Simulation summary

compound, space group, system, functional, remark, result, expt.
ZrSi2O6, C222, -, PBEsol, -, a 5.188 angstrom; unit-cell parameter b 9.919 angstrom; unit cell dimension c 6.011 angstrom; theoretical density 2.613 g/cc; average nearest-neighbor distance 1.660 angstrom; smallest first-neighbour distance of silicon 1.621 angstrom, -
Sc5AlN6, C2/m, under biaxial strain of +2% in the (001) plane, PBE, -, distance from N to its farthest first-shell neighbor 2.357 angstrom; perpendicular strain ε_⊥ along the (001) normal -0.817 %, -
MnAu2, I4/mmm, +1.6% biaxial strain in the (001) plane, vdW-DF-cx, -, net magnetic moment μ 1.34 μB per atom, "unstrained MnAu2 (I4/mmm): saturation moment per atom 1.16 μB (in a saturating field, field-induced ferromagnetic state, above 20 kOe)"
PdNi3Ge2Si2, Pm, -1% biaxial strain in the (001) plane, PET-OMat-S (machine-learned potential), -, strain energy 1.697 meV atom⁻¹; half-trace of the in-plane stress tensor (compression negative) -2.029 GPa, -
Li2CuInAs2, R3m, under 10 GPa, vdW-DF-cx, -, V/N 16.6 A^3/atom, -
Sn4S7Se, R3m, +2% uniaxial strain parallel to [0001], HSE06@PBE, -, calculated min. direct gap 1.823 eV, -
SnSiGe2, Pmm2, -, PET-OMat-S (machine-learned potential), -, V/N 20.8 A^3/atom, -
PbBeS2, P-6m2, -, rVV10, -, CBM effective mass 1.20 m0, -
Cu2Sc2S3Se, C2, -, GLLB-SC, doubtful, orientationally averaged effective hole mass (harmonic average) 2.963 m0, -
PbBiInTe4, I-4m2, -, GFN1-xTB (tight binding), -, V/N 30.7 A^3/atom, -
Al3P2As, P3m1, -, r2SCAN+D3(BJ), -, orientationally averaged effective hole mass (harmonic average) 0.336 m0, -
Sn6PbSi3, Cm, -4.5% uniaxial strain parallel to [100], PBEsol, -, N(E) within ~0.2 eV of E_F 0.063 states/eV per atom; strain energy 15.93 meV atom⁻¹; uniaxial normal stress (compression negative) -3.699 GPa, -